First-principles data

We ran r2SCAN+rVV10 on Se-site Te (Te_Se) (site 1 of 4) in GeBi₄Se₇ (P3̄m1) (1-in-21 replacement) and found that its length of lattice vector a is 4.131 angstrom, its lattice parameter c is 22.90 angstrom, its ⟨d⟩ from the doped site to its 6 NNs is 3.162 angstrom and its volume change per atom is 1.003 %.
We ran r2SCAN+SOC on the (11-20) surface of YPt2Ge (P63/mmc) (10.8 Å film) and found that its E_vac − E_F is 4.01 eV.
When neutral antisite Rh on the Cu sublattice (Rh_Cu) in Cu₄RhSc (F4̄3m) (pure-element reservoirs, 24-atom supercell) is calculated with MS-B86bl (remark: doubtful: it includes the strain energy of another functional's geometry), the defect formation enthalpy ΔH_f is -0.05 eV.
When a (110)-oriented surface of Fe₂MoV (P4/mmm) (film thickness 5.8 Å) is calculated with SCAN+rVV10 (remark: doubtful: it includes the strain energy of another functional's geometry), the surface energy γ is 2.87 J/m^2.